Calculated properties

compound & symmetry & system & experimental value & method & remark & result \\
\hline
Hf2IrPdSi2 & Pmc21 & 1 + 1 superlattice & - & vdW-DF3-opt2 & - & density of states within about 0.4 eV of the Fermi level 0.519 states/eV per atom \\
AgGaS2 & P3m1 & - & AgGaS2 (I-42d): band gap 2.73 eV & HSE06 hybrid DFT & - & computed band gap 1.83 eV \\
SrNi2GaSi & P4/nmm & - & - & HSE06 hybrid DFT & doubtful: it relaxed to a cell whose proportions differ from the given one's by over 8% & density of states within about 0.4 eV of the Fermi level 0.457 states/eV per atom \\
Sb2S2Te & - & sheet, two layers, parallel, S over S & - & DFT-LDA & - & ionization energy 5.99 eV \\
AsCsCu$_3$KPRb & R3m & (1,1) superlattice & - & GGA-PBEsol & - & computed band gap 1.30 eV \\
chalcopyrite zinc tin arsenide & - & - & formation enthalpy -58.6 kJ/mol & GGA-PBEsol & - & formation energy -0.15 eV/atom \\
WVS₄ & Cmm2 & - & - & rev-vdW-DF2 & - & density of states within about 0.4 eV of the Fermi level 0.506 states/eV per atom \\
D022 niobium trialuminide & I4/mmm & - & - & r2SCAN meta-GGA & - & volume 15.8 Å³/atom \\
CoAlSi & P4/nmm & - & - & GGA-PBEsol & - & density 4.846 g/cm³; mean distance to the nearest neighbour 2.376 Å; lattice constant a 3.786 Å; lattice constant c 5.452 Å; mean distance from Si to its 10 nearest neighbours 2.552 Å \\
AsPS$_4$Sc$_6$ & Pmmn & (2,2) superlattice & - & PET-OMat-S (machine-learned potential) & - & volume 18.5 Å³/atom \\
BiGd$_4$O$_4$Sb & Pmmn & (2,2) superlattice & - & MACE-MPA-0 (machine-learned potential) & - & shear modulus (Hill average) 32.62 GPa; Young's modulus (Hill average) 85.32 GPa; Poisson's ratio (Hill average) 0.308; longitudinal speed of sound in a polycrystal 3.785 km/s; transverse speed of sound in a polycrystal 1.994 km/s; elastic Debye temperature 241.7 K \\
Zr$_4$Co$_4$NiPd intermetallic & Pmmn & (2,2) superlattice & - & MGGAC & - & density of states within about 0.4 eV of the Fermi level 0.940 states/eV per atom \\
IrSn$_2$ intermetallic & Fm$\bar{3}$m & - & - & DFT-LDA & - & density of states within about 0.4 eV of the Fermi level 0.420 states/eV per atom \\
tin disulfide & I$\bar{4}$2d & - & - & WC & - & hole mass (harmonic mean over directions) 0.694 m_e \\
ZrCuGeP & P4/nmm & - & - & MS0 & - & density of states within about 0.4 eV of the Fermi level 0.164 states/eV per atom \\
Mo$_3$Mg intermetallic & Pm$\bar{3}$n & - & - & HSE06 hybrid DFT & - & volume 15.5 Å³/atom \\
nickel copper antimonide (Ni$_5$CuSb$_2$) & R$\bar{3}$m & - & - & HSE06 hybrid DFT & - & formation energy -0.18 eV/atom \\
HfMn$_2$Co$_2$Zn intermetallic & Imm2 & (1,1) superlattice & - & GGA-PBEsol & not the ground state & formation energy -0.18 eV/atom \\
indium(I) sulfide & R$\bar{3}$m & - & - & HISS & - & density of states within about 0.4 eV of the Fermi level 0.285 states/eV per atom \\
ordered HfSi$_{0.5}$Ge$_{0.5}$O$_4$ & P2/c & (2,2) superlattice & - & r2SCAN meta-GGA & - & formation energy -3.20 eV/atom \\
W$_6$SnPb intermetallic & Pm$\bar{3}$ & (1,1) superlattice & - & AM05 & - & density of states within about 0.4 eV of the Fermi level 0.527 states/eV per atom; shear modulus (Hill average) 108.7 GPa; Young's modulus (Hill average) 286.4 GPa; highest zone-centre vibration of the computed cell 214.6 cm⁻¹; Poisson's ratio (Hill average) 0.317; longitudinal speed of sound in a polycrystal 4.759 km/s \\
ordered LaAuAl$_{0.5}$In$_{0.5}$Ga$_2$ & Pmm2 & (2,2) superlattice & - & HSE06 hybrid DFT & - & formation energy -0.72 eV/atom \\
Hg$_4$Mg$_2$S$_4$SeTe & Cm & - & - & PET-OMat-S (machine-learned potential) & - & formation energy -0.49 eV/atom \\
InIr$_5$ intermetallic & P$\bar{3}$m1 & - & - & MACE-MPA-0 (machine-learned potential) & - & shear modulus (Hill average) 120.2 GPa; Young's modulus (Hill average) 317.8 GPa; elastic constant C11 485.3 GPa; elastic constant C12 208.9 GPa; elastic constant C13 186.1 GPa; elastic constant C33 541.9 GPa \\
Ti$_2$NbMo$_3$ intermetallic & C2/m & - & - & r2SCAN meta-GGA & - & formation energy -0.07 eV/atom \\
SrLaRh intermetallic & Cmcm & - & - & HSE06 hybrid DFT & - & density of states within about 0.4 eV of the Fermi level 0.613 states/eV per atom \\
hafnium vanadium selenide (HfVSe$_4$) & P$\bar{3}$m1 & (2,2) superlattice & - & rev-vdW-DF2 & - & computed band gap 0.00 eV \\
CrFeIr$_6$ intermetallic & P4/mmm & (1,1) superlattice & - & HSE06 hybrid DFT & - & net magnetic moment 0.61 μB/atom \\
SeTaTe$_3$Zr & P3m1 & - & - & r²SCAN+D3(BJ) & - & volume 27.5 Å³/atom \\
Mg2Ga2S5 & - & sheet, two layers, parallel, S over a deeper S & - & r²SCAN+D4 & - & binding energy of the two layers 0.240 J/m² \\
Cs$_6$Se$_5$Te & P31m & - & - & mBJ & - & onset of strong absorption (10 per μm) 3.889 eV; reflectance at 589 nm 9.758 %; refractive index at 589 nm 1.909; extinction coefficient at 589 nm 0.005; refractive index at 193 nm 1.790; extinction coefficient at 193 nm 0.998 \\
Nb4Cr2IrRh & P4/mmm & 1 + 1 superlattice & - & MACE-MPA-0 (machine-learned potential) & - & formation energy -0.20 eV/atom \\